{"formula": "O6RuTeZn", "sg": "P4_2nm", "xc": "r2SCAN", "electrons per atom (filled shells, Te 5p)": 1.3, "band centre from the valence band top (filled shells, Te 5p) [eV]": -6.83, "electrons per atom (filled shells, O 2p)": 5.0, "band centre from the valence band top (filled shells, O 2p) [eV]": -4.08}